When Bi<sub>5</sub>SbAs<sub>6</sub> (space group #8) is calculated with DFT (PBE), the average distance from the Bi site to its 5 nearest neighbors is 3.191 angstrom.